Relaxed structures from a DFT study of interstitial H near the interface of nitrided SiO2 on 4H-SiC(11-20)

They can include metastable forms and reference structures, such as a clean host or a free molecule. Learned potentials proposed many of the starting structures, and made any amorphous part.

A periodic cell (C68H5N12O60Si107, charge +1), relaxed in r2SCAN:
252
Lattice="10.6618 0 0 0 10.0772 0 0.2082 1.0451 27.3764" pbc="T T T"
Si 2.635 0.165 0.588
C 2.725 2.125 0.555
Si 0.95 2.874 0.624
Si 8.016 0.394 0.718
Si 9.951 5.38 0.671
Si 6.197 7.811 0.701
C 6.303 9.683 0.696
Si 6.27 2.847 0.773
N 0.876 4.636 0.844
Si 4.59 5.28 0.767
Si 0.933 7.837 0.757
N 1.005 9.6 0.845
N 7.854 2.144 0.904
N 6.213 4.6 0.892
N 4.625 7.032 0.902
N 10.009 7.13 0.894
C 0.042 2.122 2.125
C 8.935 4.662 2.118
C 7.204 7.166 2.147
C 3.618 9.653 2.123
Si 0.074 0.234 2.159
Si 5.376 0.258 2.191
C 5.349 2.141 2.24
Si 3.584 2.738 2.191
Si 8.913 2.771 2.166
C 3.584 4.636 2.212
Si 1.821 5.267 2.189
Si 7.166 5.279 2.188
C 1.874 7.148 2.207
Si 3.645 7.747 2.196
Si 8.978 7.793 2.171
C 8.962 9.694 2.153
Si 2.72 0.212 3.7
Si 8.069 0.242 3.725
C 2.695 2.112 3.722
C 8.065 2.145 3.746
Si 0.92 2.745 3.709
C 0.935 4.637 3.738
Si 4.496 5.268 3.75
Si 9.822 5.276 3.714
C 9.831 7.177 3.744
Si 0.957 7.787 3.734
Si 6.298 7.793 3.722
C 0.939 9.68 3.733
C 6.287 9.685 3.724
Si 6.272 2.761 3.753
C 6.286 4.654 3.754
C 4.518 7.169 3.759
Si 0.06 0.234 5.269
Si 5.395 0.233 5.263
C 0.051 2.126 5.269
C 5.383 2.128 5.286
Si 3.602 2.744 5.264
Si 8.94 2.755 5.279
C 3.606 4.634 5.284
C 8.94 4.644 5.269
Si 1.828 5.264 5.267
Si 7.166 5.277 5.279
C 1.843 7.162 5.267
C 7.176 7.171 5.272
Si 3.622 7.79 5.277
Si 8.948 7.794 5.274
C 3.615 9.679 5.261
C 8.945 9.682 5.275
C 2.719 2.126 6.818
C 8.05 2.131 6.827
Si 0.942 2.746 6.803
Si 6.272 2.755 6.815
C 0.942 4.634 6.811
C 6.277 4.644 6.824
Si 4.5 5.269 6.813
Si 9.831 5.272 6.805
C 4.51 7.166 6.823
C 9.835 7.168 6.819
Si 0.95 7.789 6.783
Si 6.284 7.794 6.803
C 0.948 9.677 6.821
C 6.279 9.681 6.812
Si 2.724 10.31 6.804
Si 8.056 10.314 6.81
Si 1.834 5.259 8.333
C 1.85 7.158 8.302
Si 3.623 7.793 8.347
Si 8.945 7.791 8.349
Si 5.391 10.315 8.343
C 5.385 2.132 8.356
C 10.714 2.119 8.352
Si 3.608 2.75 8.355
Si 8.938 2.752 8.359
C 3.611 4.641 8.358
C 8.943 4.642 8.357
Si 7.167 5.275 8.352
C 7.17 7.169 8.351
C 3.612 9.681 8.36
C 8.944 9.679 8.362
Si 10.718 10.309 8.357
Si 0.964 7.792 9.785
C 2.716 2.125 9.912
C 8.048 2.136 9.914
Si 0.933 2.731 9.887
Si 6.269 2.759 9.886
C 0.938 4.613 9.875
C 6.28 4.649 9.899
Si 4.505 5.272 9.887
Si 9.829 5.264 9.891
C 4.501 7.175 9.913
C 9.854 7.166 9.897
Si 6.289 7.798 9.883
C 0.953 9.67 9.926
C 6.278 9.685 9.885
Si 2.728 10.311 9.902
Si 8.057 10.318 9.896
C 1.9 7.093 11.276
C 5.387 2.142 11.425
C 10.71 2.121 11.447
C 3.636 4.636 11.43
Si 1.855 5.191 11.387
Si 7.154 5.285 11.435
C 7.186 7.183 11.424
Si 8.969 7.812 11.426
Si 5.402 10.323 11.415
Si 3.602 2.748 11.452
Si 8.923 2.748 11.463
C 8.933 4.65 11.454
Si 3.645 7.815 11.459
C 3.601 9.698 11.471
C 8.942 9.694 11.453
Si 10.714 10.303 11.473
H 0.946 7.258 11.803
C 8.02 2.136 13.044
C 2.668 2.151 13.048
Si 0.891 2.725 13.013
Si 6.25 2.775 12.979
C 0.938 4.639 12.965
C 6.266 4.666 13.017
Si 4.483 5.285 12.992
Si 9.843 5.283 12.974
C 4.545 7.171 13.017
C 9.875 7.19 13.012
Si 6.316 7.804 12.974
C 6.293 9.696 12.958
Si 8.065 10.311 13.015
Si 2.721 10.352 13.03
C 0.945 9.726 13.134
Si 0.871 7.923 13.343
N 10.566 2.043 14.344
N 5.228 2.15 14.262
N 3.491 4.635 14.312
N 2.032 7.118 14.273
N 7.295 7.148 14.294
Si 1.883 5.354 14.412
N 8.997 9.602 14.372
Si 5.362 10.467 14.387
Si 8.972 2.788 14.548
Si 3.648 2.877 14.482
Si 7.226 5.381 14.476
Si 3.634 7.836 14.5
Si 8.879 7.845 14.495
C 3.663 9.695 14.501
C 8.989 4.685 14.553
Si 10.566 10.39 14.622
H 3.162 10.045 15.414
O 6.364 10.117 15.589
O 0.905 5.178 15.717
H 8.395 2.285 15.812
O 6.454 4.926 15.816
O 9.629 7.125 15.771
Si 9.963 5.505 15.938
O 4.207 7.315 15.915
O 3.142 2.528 16.002
O 0.43 9.908 16.103
O 4.153 4.681 17.131
Si 5.737 5.043 17.247
Si 6.407 10.017 17.177
Si 3.334 3.32 17.43
O 9.531 5.047 17.418
Si 4.649 7.594 17.451
O 5.144 9.119 17.623
O 7.787 9.332 17.591
O 6.416 1.416 17.775
O 5.849 6.56 17.778
Si 0.531 9.976 17.751
O 0.383 1.45 18.133
O 1.893 3.578 18.081
O 6.408 3.992 18.26
O 1.962 9.437 18.268
O 4.221 2.497 18.512
O 3.421 7.334 18.46
O 10.082 9.137 18.587
Si 5.83 2.557 18.731
Si 0.943 2.664 19.028
Si 9.866 5.021 19.007
Si 8.525 9.273 19.027
O 0.424 6.05 19.311
Si 2.747 8.506 19.351
O 10.318 3.538 19.455
O 7.878 8.012 19.796
O 8.605 5.487 19.915
O 8.262 10.584 19.947
O 3.953 9.304 20.062
O 6.302 2.317 20.236
O 1.822 2.148 20.271
O 1.78 7.91 20.501
Si 0.653 6.788 20.745
Si 8.422 6.86 20.782
Si 7.207 1.194 20.979
O 9.892 7.405 21.23
Si 4.563 9.767 21.484
O 6.149 10.132 21.463
O 3.748 1.03 21.839
Si 2.354 1.825 21.751
O 1.031 5.703 21.89
O 7.455 6.622 22.04
O 8.06 1.951 22.128
O 1.176 0.963 22.463
O 4.3 8.569 22.534
O 2.648 3.161 22.619
O 9.69 4.101 22.64
O 7.008 4.209 22.937
Si 8.332 3.269 23.042
Si 0.183 5.145 23.16
Si 6.835 5.783 23.298
O 5.299 6.292 23.559
Si 4.94 7.869 23.841
O 10.174 6.356 23.963
O 6.392 8.523 24.05
Si 1.023 10.835 24.062
Si 2.318 3.385 24.188
O 1.212 4.544 24.242
O 10.136 10.707 24.43
O 1.917 9.581 24.512
O 8.592 2.783 24.573
O 7.687 5.974 24.672
O 1.646 2.053 24.811
O 8.888 8.252 25.042
O 7.561 10.518 25.012
O 3.608 3.733 25.08
Si 9.096 6.652 25.109
O 4.011 8.211 25.135
Si 8.898 1.324 25.189
Si 7.433 8.928 25.189
Si 2.852 9.165 25.76
Si 4.048 3.985 26.608
O 9.538 6.115 26.573
O 6.909 8.39 26.617
O 3.395 10.482 26.609
O 9.176 1.305 26.777
O 5.599 3.466 26.824
H 0.41 3.606 26.769
O 4.115 5.614 26.837
O 1.885 8.362 26.783
H 5.972 11.075 27.181

A periodic cell (C68H5N12O60Si107, charge +1), relaxed in r2SCAN:
252
Lattice="10.6618 0 0 0 10.0772 0 0.2082 1.0451 27.3764" pbc="T T T"
Si 2.627 0.175 0.588
C 2.717 2.136 0.555
Si 0.943 2.887 0.626
Si 8.008 0.406 0.716
Si 9.944 5.391 0.67
Si 6.189 7.822 0.701
C 6.294 9.696 0.694
Si 6.261 2.86 0.772
N 0.869 4.649 0.849
Si 4.58 5.292 0.768
Si 0.927 7.848 0.763
N 0.998 9.61 0.847
N 7.846 2.156 0.904
N 6.204 4.612 0.893
N 4.616 7.044 0.904
N 10.002 7.142 0.894
C 0.034 2.135 2.128
C 8.927 4.674 2.118
C 7.195 7.179 2.148
C 3.61 9.666 2.124
Si 0.067 0.246 2.161
Si 5.367 0.271 2.189
C 5.34 2.154 2.239
Si 3.575 2.751 2.191
Si 8.905 2.784 2.165
C 3.575 4.648 2.215
Si 1.812 5.28 2.195
Si 7.157 5.292 2.188
C 1.865 7.161 2.218
Si 3.636 7.76 2.199
Si 8.97 7.806 2.169
C 8.954 9.707 2.151
Si 2.711 0.226 3.7
Si 8.06 0.256 3.721
C 2.686 2.125 3.723
C 8.056 2.158 3.745
Si 0.911 2.759 3.712
C 0.926 4.652 3.745
Si 9.813 5.29 3.714
C 9.821 7.191 3.743
Si 0.948 7.801 3.746
Si 6.288 7.806 3.72
C 0.93 9.694 3.736
C 6.277 9.698 3.723
Si 6.263 2.775 3.752
C 6.276 4.668 3.754
Si 4.485 5.281 3.752
C 4.507 7.182 3.763
Si 0.052 0.248 5.272
Si 5.384 0.248 5.26
C 0.042 2.141 5.274
C 5.373 2.143 5.285
Si 3.591 2.758 5.265
Si 8.931 2.769 5.278
C 3.595 4.648 5.287
C 8.93 4.659 5.269
Si 1.818 5.28 5.276
Si 7.155 5.29 5.279
C 1.831 7.178 5.288
C 7.165 7.185 5.271
Si 3.609 7.805 5.28
Si 8.938 7.809 5.267
C 3.604 9.694 5.262
C 8.936 9.697 5.272
C 2.709 2.141 6.819
C 8.04 2.147 6.825
Si 0.933 2.764 6.809
Si 6.261 2.77 6.813
C 0.933 4.654 6.824
C 6.264 4.658 6.823
Si 4.486 5.284 6.817
Si 9.823 5.285 6.804
C 4.491 7.181 6.827
C 9.828 7.18 6.809
Si 0.943 7.806 6.815
Si 6.265 7.809 6.796
C 0.938 9.693 6.825
C 6.267 9.696 6.808
Si 2.714 10.326 6.805
Si 8.044 10.331 6.801
Si 7.154 5.286 8.349
C 7.158 7.183 8.341
Si 8.931 7.81 8.311
Si 5.375 10.332 8.335
C 5.373 2.146 8.354
C 10.708 2.142 8.361
Si 3.596 2.766 8.358
Si 8.932 2.767 8.355
C 3.598 4.655 8.362
C 8.931 4.655 8.354
Si 1.822 5.284 8.355
C 1.824 7.18 8.363
Si 3.599 7.808 8.354
C 3.6 9.697 8.358
C 8.936 9.697 8.352
Si 10.716 10.327 8.361
C 2.708 2.143 9.916
C 8.039 2.154 9.91
Si 0.929 2.759 9.901
Si 6.254 2.771 9.885
C 0.933 4.653 9.903
C 6.265 4.659 9.895
Si 4.487 5.284 9.892
Si 9.817 5.266 9.888
C 4.488 7.183 9.902
C 9.834 7.17 9.87
Si 0.96 7.809 9.901
Si 6.245 7.814 9.851
C 0.943 9.691 9.924
C 6.268 9.699 9.876
Si 2.723 10.325 9.906
Si 8.037 10.349 9.87
Si 8.8 7.862 11.188
C 10.703 2.133 11.45
C 5.381 2.156 11.425
C 3.618 4.664 11.44
C 8.923 4.66 11.449
Si 1.833 5.27 11.436
Si 7.139 5.274 11.432
C 1.842 7.18 11.44
C 7.136 7.178 11.405
C 8.927 9.701 11.43
Si 5.394 10.333 11.413
Si 3.59 2.771 11.459
Si 8.92 2.751 11.466
Si 3.633 7.808 11.454
C 3.609 9.703 11.46
Si 10.731 10.315 11.472
H 9.796 8.086 12.54
C 8.023 2.129 13.043
C 2.67 2.151 13.047
Si 0.895 2.724 13.022
Si 6.25 2.773 12.983
C 0.936 4.636 12.99
C 6.269 4.667 13.018
Si 4.482 5.293 13.002
Si 9.849 5.27 12.962
C 4.565 7.177 13.018
Si 1.099 7.792 13.048
Si 6.317 7.813 12.988
C 6.291 9.7 12.955
Si 2.716 10.346 13.016
Si 8.059 10.303 13.025
C 9.975 7.169 13.139
C 0.957 9.675 13.092
N 10.576 2.007 14.332
N 5.233 2.146 14.264
N 3.501 4.625 14.32
N 2.076 7.101 14.295
N 7.331 7.144 14.273
Si 1.898 5.365 14.441
N 9.012 9.578 14.355
Si 5.355 10.464 14.388
Si 8.994 2.772 14.545
Si 3.65 2.874 14.484
C 9.004 4.683 14.547
Si 7.24 5.379 14.473
Si 3.646 7.827 14.512
C 3.66 9.693 14.493
Si 8.912 7.831 14.567
Si 10.608 10.335 14.585
H 3.152 10.043 15.402
O 6.363 10.099 15.584
O 0.912 5.168 15.741
H 8.406 2.289 15.812
O 6.468 4.934 15.814
O 9.591 7.094 15.861
O 4.269 7.33 15.917
O 3.147 2.523 16.004
Si 9.97 5.479 15.961
O 0.442 9.88 16.086
O 4.169 4.676 17.133
Si 5.752 5.041 17.249
Si 6.43 10.015 17.173
Si 3.348 3.314 17.431
O 9.534 4.973 17.426
Si 4.683 7.596 17.462
O 7.818 9.337 17.573
O 5.182 9.118 17.654
Si 0.548 9.963 17.73
O 6.446 1.42 17.755
O 5.872 6.552 17.794
O 0.407 1.44 18.112
O 1.912 3.57 18.095
O 6.426 3.986 18.257
O 1.978 9.425 18.251
O 4.242 2.484 18.503
O 3.447 7.332 18.46
O 10.103 9.131 18.582
Si 5.85 2.55 18.72
Si 0.962 2.642 19.027
Si 9.87 4.982 19.015
Si 8.545 9.259 19.015
O 0.421 6.026 19.304
Si 2.755 8.5 19.343
O 10.338 3.507 19.477
O 7.892 7.989 19.766
O 8.61 5.458 19.918
O 8.272 10.56 19.948
O 3.945 9.309 20.068
O 6.317 2.3 20.224
O 1.843 2.113 20.266
O 1.78 7.894 20.482
Si 0.654 6.773 20.731
Si 8.425 6.843 20.767
Si 7.217 1.178 20.975
O 9.893 7.39 21.218
Si 4.567 9.762 21.487
O 6.154 10.121 21.461
Si 2.362 1.812 21.754
O 3.76 1.025 21.861
O 1.034 5.697 21.884
O 7.452 6.619 22.026
O 8.065 1.944 22.123
O 1.18 0.956 22.467
O 4.301 8.561 22.535
O 2.645 3.157 22.615
O 9.686 4.104 22.636
O 7.006 4.206 22.928
Si 8.331 3.267 23.034
Si 0.183 5.145 23.155
Si 6.837 5.782 23.288
O 5.301 6.29 23.56
Si 4.939 7.867 23.843
O 10.18 6.36 23.961
O 6.391 8.522 24.053
Si 1.023 10.833 24.065
Si 2.316 3.385 24.184
O 1.208 4.541 24.238
O 10.135 10.71 24.435
O 1.912 9.578 24.521
O 8.588 2.784 24.566
O 7.692 5.972 24.661
O 1.649 2.052 24.813
O 8.886 8.253 25.042
O 7.559 10.519 25.012
O 3.603 3.74 25.079
Si 9.098 6.654 25.103
O 4.011 8.214 25.139
Si 8.896 1.328 25.187
Si 7.431 8.929 25.19
Si 2.852 9.167 25.766
Si 4.04 3.996 26.607
O 9.535 6.121 26.572
O 6.906 8.398 26.619
O 3.391 10.489 26.613
O 9.169 1.318 26.776
O 5.592 3.478 26.824
H 0.403 3.62 26.772
O 4.105 5.624 26.839
O 1.888 8.367 26.796
H 5.965 11.087 27.179

A periodic cell (C68H5N12O60Si107, charge +1), relaxed in HSE06:
252
Lattice="10.6618 0 0 0 10.0772 0 0.2082 1.0451 27.3764" pbc="T T T"
Si 2.627 0.168 0.61
C 2.718 2.129 0.58
Si 8.008 0.403 0.735
Si 0.945 2.88 0.651
Si 9.947 5.386 0.69
Si 6.193 7.815 0.722
C 6.297 9.688 0.716
Si 6.258 2.851 0.798
Si 4.585 5.282 0.794
Si 0.934 7.841 0.783
N 7.841 2.148 0.931
N 0.868 4.64 0.871
N 6.205 4.601 0.917
N 4.625 7.032 0.928
N 10.012 7.133 0.919
N 1.002 9.602 0.871
C 0.034 2.126 2.146
C 8.929 4.666 2.134
C 3.614 9.656 2.139
Si 0.07 0.237 2.18
Si 5.37 0.261 2.208
Si 3.575 2.741 2.21
Si 8.905 2.775 2.185
C 3.575 4.638 2.234
Si 1.813 5.271 2.212
Si 7.16 5.282 2.207
C 1.873 7.151 2.233
C 7.203 7.169 2.163
Si 3.643 7.749 2.217
Si 8.978 7.796 2.188
C 8.958 9.698 2.166
C 5.338 2.143 2.26
Si 2.714 0.216 3.712
Si 8.064 0.246 3.734
C 2.686 2.114 3.736
Si 0.912 2.749 3.726
Si 9.817 5.281 3.727
Si 6.294 7.796 3.733
C 6.282 9.688 3.736
C 8.057 2.148 3.76
Si 6.266 2.764 3.767
C 0.928 4.642 3.758
C 6.279 4.658 3.768
Si 4.49 5.272 3.765
C 4.515 7.172 3.776
C 9.828 7.181 3.758
Si 0.953 7.791 3.757
C 0.934 9.684 3.75
Si 0.055 0.238 5.282
Si 5.388 0.237 5.269
C 0.043 2.131 5.283
C 5.374 2.131 5.294
Si 3.594 2.748 5.274
Si 8.934 2.76 5.288
C 3.598 4.638 5.296
C 8.934 4.649 5.278
Si 1.823 5.27 5.285
Si 7.16 5.281 5.289
C 1.838 7.167 5.295
C 7.172 7.175 5.279
Si 3.615 7.795 5.289
Si 8.944 7.799 5.281
C 3.609 9.683 5.269
C 8.941 9.687 5.28
C 2.71 2.13 6.824
C 8.042 2.136 6.831
Si 0.936 2.754 6.813
Si 6.264 2.759 6.818
C 0.937 4.643 6.828
C 6.268 4.647 6.828
Si 4.491 5.274 6.821
Si 9.827 5.277 6.809
C 4.499 7.17 6.831
C 9.834 7.171 6.82
Si 0.946 7.795 6.816
Si 6.273 7.798 6.802
C 0.943 9.683 6.83
C 6.272 9.685 6.812
Si 2.717 10.315 6.809
Si 8.048 10.32 6.807
Si 7.159 5.278 8.35
C 7.167 7.172 8.341
Si 8.939 7.798 8.329
Si 5.38 10.32 8.337
C 5.375 2.135 8.354
C 10.709 2.132 8.36
Si 3.599 2.755 8.358
Si 8.934 2.756 8.357
C 3.602 4.644 8.362
C 8.934 4.645 8.356
Si 1.827 5.273 8.353
C 1.832 7.168 8.357
Si 3.608 7.797 8.354
C 3.605 9.686 8.358
C 8.941 9.685 8.353
Si 10.718 10.317 8.362
C 2.71 2.132 9.912
C 8.039 2.136 9.904
Si 0.931 2.748 9.896
Si 6.26 2.759 9.879
C 0.935 4.643 9.898
C 6.271 4.648 9.892
Si 4.495 5.274 9.886
Si 9.818 5.261 9.886
C 4.501 7.172 9.896
C 9.828 7.174 9.886
Si 0.962 7.802 9.879
Si 6.264 7.801 9.852
C 0.947 9.683 9.92
C 6.274 9.686 9.872
Si 2.725 10.315 9.9
Si 8.045 10.329 9.87
Si 8.848 7.86 11.316
C 5.382 2.143 11.414
C 10.705 2.118 11.438
Si 3.593 2.757 11.449
C 8.924 4.632 11.444
C 3.622 4.651 11.429
Si 1.84 5.253 11.423
Si 7.146 5.268 11.425
C 1.851 7.173 11.423
C 7.147 7.172 11.394
Si 3.64 7.795 11.44
C 3.614 9.69 11.449
C 8.935 9.702 11.427
Si 5.398 10.321 11.401
Si 8.919 2.731 11.451
Si 10.729 10.301 11.467
H 10.337 6.99 11.87
C 9.951 7.108 12.902
C 6.297 9.686 12.941
C 2.675 2.135 13.035
C 8.02 2.119 13.032
Si 0.899 2.698 13.004
Si 6.249 2.76 12.966
C 0.943 4.605 12.974
C 6.27 4.652 13.005
Si 9.845 5.19 12.974
Si 4.485 5.279 12.985
C 4.56 7.163 13.008
Si 1.094 7.809 13.016
Si 6.312 7.797 12.954
Si 2.727 10.334 12.999
Si 8.064 10.302 12.993
C 0.964 9.672 13.082
N 5.231 2.132 14.243
N 7.358 7.123 14.214
N 10.574 1.988 14.312
N 3.502 4.613 14.296
N 2.053 7.09 14.26
N 9.031 9.556 14.298
Si 1.901 5.349 14.407
Si 7.245 5.365 14.45
Si 8.922 7.831 14.395
Si 5.36 10.451 14.37
Si 8.992 2.739 14.534
Si 3.653 2.863 14.467
Si 3.629 7.815 14.491
C 3.664 9.68 14.476
C 8.998 4.644 14.55
Si 10.615 10.323 14.57
H 3.157 10.036 15.382
O 9.706 7.105 15.62
O 6.365 10.102 15.573
O 0.928 5.138 15.711
H 8.416 2.238 15.798
O 6.463 4.969 15.795
Si 9.999 5.495 15.898
O 4.224 7.319 15.905
O 3.159 2.523 15.99
O 0.432 9.893 16.082
O 4.166 4.679 17.106
Si 5.742 5.055 17.226
Si 6.4 10.016 17.163
Si 3.347 3.322 17.413
O 9.541 5.136 17.394
Si 4.648 7.597 17.443
O 5.14 9.122 17.613
O 7.774 9.337 17.596
O 6.412 1.42 17.745
Si 0.537 9.974 17.727
O 5.844 6.563 17.777
O 0.42 1.448 18.111
O 1.913 3.577 18.072
O 6.423 3.994 18.217
O 1.951 9.416 18.266
O 4.236 2.509 18.497
O 3.422 7.334 18.45
O 10.072 9.162 18.565
Si 5.843 2.568 18.701
Si 0.945 2.674 19.006
Si 9.871 5.046 18.981
Si 8.524 9.291 19.024
O 0.441 6.039 19.327
Si 2.744 8.496 19.347
O 10.301 3.544 19.377
O 7.893 8.03 19.8
O 8.615 5.506 19.892
O 8.261 10.597 19.947
O 3.95 9.291 20.06
O 6.319 2.339 20.204
O 1.781 2.192 20.291
O 1.788 7.896 20.503
Si 0.66 6.781 20.756
Si 8.431 6.869 20.774
Si 7.204 1.218 20.967
O 9.9 7.4 21.23
O 6.134 10.168 21.446
Si 4.555 9.786 21.471
O 3.728 1.044 21.8
Si 2.339 1.845 21.754
O 1.027 5.707 21.91
O 7.462 6.625 22.028
O 8.046 1.979 22.119
O 1.175 0.977 22.48
O 4.305 8.607 22.543
O 2.659 3.164 22.637
O 9.676 4.12 22.662
O 6.998 4.231 22.947
Si 8.317 3.286 23.048
Si 0.178 5.155 23.18
Si 6.836 5.807 23.295
O 5.302 6.324 23.551
Si 4.935 7.897 23.845
O 10.183 6.366 23.993
O 6.388 8.54 24.071
Si 1.016 10.85 24.076
Si 2.32 3.392 24.202
O 1.207 4.541 24.249
O 10.129 10.736 24.445
O 1.892 9.592 24.539
O 8.566 2.786 24.572
O 7.69 5.996 24.667
O 1.65 2.061 24.822
O 7.557 10.523 25.034
O 3.598 3.746 25.106
Si 9.095 6.665 25.125
O 3.997 8.234 25.133
O 8.882 8.262 25.064
Si 8.886 1.339 25.201
Si 7.428 8.936 25.211
Si 2.84 9.177 25.776
Si 4.04 3.992 26.634
O 9.531 6.13 26.592
O 6.903 8.403 26.637
O 3.382 10.49 26.628
O 9.159 1.332 26.788
H 0.411 3.616 26.794
O 1.886 8.373 26.809
O 5.589 3.472 26.851
O 4.11 5.617 26.867
H 5.968 11.079 27.201
